Calculated properties

m-HfO2, Sc_Hf-La_Hf, charge -1, spin 1/2, about C1 symmetry, nucleus: Hf with 7 O at 2.02 to 2.30 Å, 3.82 Å from the atom with the most spin by HSE06 hybrid DFT (remark: this charge is never the stable one; the isotropic part lacks core polarization) → ¹⁷⁷Hf A-tensor eigenvalue of smallest magnitude -1.26 MHz, ¹⁷⁷Hf HFC principal value A_ii (second largest in magnitude) -1.42 MHz, largest-magnitude principal value of the ¹⁷⁷Hf hyperfine tensor 5.00 MHz
HfZrO4 (Pc), Co on Hf's site, polar orthorhombic phase, Hf and Zr in alternate (001) planes, charge -1, spin 2, about C1 symmetry, nucleus: Hf with 7 O at 2.02 to 2.31 Å, 3.7 Å from the atom with the most spin by HSE06 hybrid DFT (remark: hardly checked against measurements for such a metal; the isotropic part lacks core polarization) → ¹⁷⁷Hf A-tensor eigenvalue of smallest magnitude 1.69 MHz, ¹⁷⁷Hf HFC principal value A_ii (second largest in magnitude) 1.74 MHz, largest-magnitude principal value of the ¹⁷⁷Hf hyperfine tensor 2.96 MHz